Calculated properties

B substituting for Ta in amorphous Ni50Ta50, arithmetic mean over sites; PBEsol on r2SCAN geometries (remark: not checked against measurements; a learned potential made the glass; some hops differ from the host atom's; only 1 site gave a value; sites were chosen for an easy hop of the host's atom); attractive interaction energy with a neighbouring Ta vacancy (negative if repulsive): -0.28 eV
a-InGaO (In:Ga = 1:2), O atom (bonded to 2 In and 2 Ga at 1.90 to 2.38 Å), pristine structure from quench run 6; r2SCAN with semicore states (remark: such values missed their lab check; a learned potential made the glass); nuclear quadrupole coupling constant C_Q of ¹⁷O: -2.30 MHz
short-circuited Hf/wz-ZnO/Hf heterostructure with all layers (0001)-oriented, 8 cation monolayers (ML), hcp Hf lattice-matched to the film by strain, one domain; RPBE on r2SCAN+rVV10 geometries (remark: not checked against measurements; an interface reacted; sensitive to the k-mesh; a band edge is near the Fermi level in r2SCAN+rVV10, so carriers may spill into the film); internal electric field along the film normal (positive along the polarization): 1.1 MV/cm
pristine Si(001)(2×1), band of the rock of BH2 bonded to two Ge (one mode per cell) at the reacting site after the step BH3(g) → BH2* + H* (at the two atoms of one dimer (bare Ge and bare Ge)), in-plane cell area of 2.4 nm²; r2SCAN+rVV10 (remark: not checked against measurements; the product may have lower forms); out-of-plane IR intensity per cell: 0.0 km/mol
reaction HfH(NH2)CpCl* → HfH(NH2)Cl* + (Cp)* on Hf/N-terminated HfN(100); harmonic transition-state theory on RPBE//rev-vdW-DF2; log10 of the forward rate constant in s⁻¹ at 200 °C: -6.1; log10 of the forward rate constant in s⁻¹ at 300 °C: -2.7; log10 of the forward rate constant in s⁻¹ at 400 °C: -0.3; log10 of the reverse reaction rate per site in s⁻¹ at unit coverages and 300 °C: 3.8
OH-covered monoclinic HfO2(-111) (2.3 terminal OH nm⁻², 2.3 bridging OH nm⁻²), band of the skeletal bend at C bonded to two C and N (mixed with the bend of CH bonded to two C; the highest in wavenumber of 3 such; one mode per cell) at the reacting site after the step OH* + aniline → NHPh* + H2O, in-plane cell area of 1.3 nm²; PBEsol (remark: such values missed their lab check in r2SCAN+rVV10; the product may have lower forms); ω_harm: 745 cm^-1
bare W(110), surface W atom (bonded to 10 W, and to C and Al of the adsorbate; 0.1 Å above the adsorbate-free surface's top heavy atom) beside the adsorbed product of the step AlMe* → Al* + Me* (earlier: AlMe3 monomer dissociates at its bond to Me, then the fragment gives Me to the face), coverage 0.88 per nm²; RPBE ΔSCF on r2SCAN+rVV10 geometries (remark: its lab check passed, but had no case like this; the product may have lower forms); E_B(W 4f7/2) (E_F = 0, calibrated to one experimental line): 31.36 eV; binding energy offset of the tungsten 4f7/2 photoemission peak from the substrate's own peak: -0.03 eV
bare Pd(111) following oxygen adsorption, 22.9 × 10¹⁴ cm⁻² O added, surface area of 0.79 nm² per cell; r2SCAN+rVV10 (remark: a rebuilt layer, which a real surface needn't reach; from a provisional projection; its electronic state is in doubt; r2SCAN+rVV10's magnetism here may be an artefact); average ICOHP of the intact Pd–Pd back bonds before surface modification, for a lifted surface Pd that binds 3 added O: -0.88 eV; ⟨ICOHP⟩ of intact backbonds to Pd after modification (lifted surface Pd bound to 3 added O): -0.45 eV
Si dangling bond with two Si and one O back bonds near the Si(001)/Al2O3 interface, 0.6 Å into the Si from interface 2, the lower (001) face of Si against Al2O3, total charge 0, reaction: Si-F + H2O → Si-OH + HF; HSE06 (remark: one path at one site in one model; an end point may not be fully relaxed; the path dips below its end; not checked against measurements); reverse energy barrier: 0.60 eV; ΔE = E_final − E_initial: 1.37 eV
gas-phase reaction GaMe2(iPr) → GaHMe2 + propene; transition-state theory on CCSD(T)//PBE0-D3(BJ) (remark: not checked against measurements); log10 of the high-pressure-limit rate constant in s⁻¹ at 300 °C: -0.9; log10 of the high-pressure-limit rate constant in s⁻¹ at 400 °C: 1.2
one Se atom on free-standing graphene with a single C vacancy whose 3 rim atoms are replaced by N, transition-state structure for through-plane transport; RPBE-D3(0) on r2SCAN+rVV10 geometries (remark: bonds of the sheet break open); total magnetization: 1 Bohr magnetons
HfF4(100) surface with one added formula unit of HfF4, ligand transfer F* + HCl → Cl* + HF, which hands Cl to the added Hf atom (originally bonded to 6 F), surface area of 1.52 nm² per cell; RPBE//r2SCAN+rVV10 (remark: not checked against measurements); energy of the most strongly bound state found relative to the separated reactants: -0.11 eV; energy of the separated products relative to the most strongly bound state found: 0.46 eV